First-principles data

r²SCAN gives La2NiZnB [P4/mmm] a lattice constant a of 5.451 Å, a lattice constant c of 3.777 Å, a density of 6.106 g/cm³, a mean distance to the nearest neighbour of 2.509 Å and a mean distance from B to its 2 nearest neighbours of 1.889 Å.

r2SCAN+D3(BJ) predicts that HfSnPtS6 [#156] has a lattice constant a of 3.606 Å, a lattice constant c of 17.04 Å, a density of 5.925 g/cm³ and a mean distance to the nearest neighbour of 2.497 Å.

r²SCAN gives CaPbHf2O6 [#44] (+2% biaxial strain parallel to (100)) a lattice constant a of 5.700 Å, a lattice constant b of 8.217 Å, a lattice constant c of 5.864 Å, a density of 8.468 g/cm³, a mean distance to the nearest neighbour of 2.177 Å and a shortest distance from Pb to its first shell of neighbours of 2.583 Å.

r²SCAN predicts that BaCa2LaNi [#123] has a lattice constant a of 5.902 Å, a lattice constant c of 5.344 Å, a density of 3.703 g/cm³, a mean distance to the nearest neighbour of 3.045 Å and a mean distance from Ba to its 12 nearest neighbours of 4.045 Å.

HSE predicts that strontium zinc oxide (SrZnO2) [#166] has a lattice constant a of 3.823 Å, a lattice constant c of 17.95 Å, a density of 4.058 g/cm³, a mean distance to the nearest neighbour of 1.943 Å, a shortest distance from Zn to its first shell of neighbours of 1.746 Å and a longest distance from Zn to its first shell of neighbours of 1.746 Å.

r²SCAN gives Au2Cu2SnSb [#107] (-1% biaxial strain parallel to (001)) a lattice constant a of 4.168 Å, a lattice constant c of 12.66 Å, a density of 11.49 g/cm³, a mean distance to the nearest neighbour of 2.696 Å, a shortest distance from Sb to its first shell of neighbours of 2.808 Å and a longest distance from Sb to its first shell of neighbours of 2.955 Å.

r²SCAN predicts that ScGaN2 [#166] (under uniaxial strain of -1% in the [0001] direction) has a lattice constant a of 3.124 Å, a lattice constant c of 14.72 Å, a density of 5.713 g/cm³, a mean distance to the nearest neighbour of 2.167 Å, a shortest distance from Ga to its first shell of neighbours of 2.152 Å and a longest distance from Ga to its first shell of neighbours of 2.152 Å.

HSE gives SiGe9 [#119] (under uniaxial strain of +1.6% in the [110] direction) a lattice constant a of 4.025 Å, a lattice constant c of 28.17 Å, a density of 4.961 g/cm³, a mean distance to the nearest neighbour of 2.453 Å, a shortest distance from Ge to its first shell of neighbours of 2.429 Å and a longest distance from Ge to its first shell of neighbours of 2.466 Å.

r²SCAN predicts that SnGeSi4 [#119] (-0.75% biaxial strain parallel to (001)) has a lattice constant a of 3.965 Å, a lattice constant c of 17.15 Å, a density of 3.741 g/cm³, a mean distance to the nearest neighbour of 2.409 Å, a shortest distance from Sn to its first shell of neighbours of 2.548 Å and a longest distance from Sn to its first shell of neighbours of 2.548 Å.

r²SCAN gives RbNa2TaSe4 [#121] (at a pressure of 4 GPa) a lattice constant a of 7.317 Å, a lattice constant c of 8.191 Å, a density of 4.757 g/cm³, a mean distance to the nearest neighbour of 2.608 Å, a shortest distance from Na to its first shell of neighbours of 2.757 Å and a longest distance from Na to its first shell of neighbours of 2.757 Å.

r²SCAN gives AuCuCoSn [#156] a lattice constant a of 3.983 Å, a lattice constant c of 4.933 Å, a density of 10.74 g/cm³, a mean distance to the nearest neighbour of 2.508 Å, a shortest distance from Au to its first shell of neighbours of 2.587 Å and a longest distance from Au to its first shell of neighbours of 2.632 Å.

HSE gives SrCdBiF [#129] (under uniaxial strain of +1% in the [110] direction) a lattice constant a of 4.543 Å, a lattice constant c of 9.664 Å, a density of 7.127 g/cm³, a mean distance to the nearest neighbour of 2.780 Å, a shortest distance from Cd to its first shell of neighbours of 2.988 Å and a longest distance from Cd to its first shell of neighbours of 3.236 Å.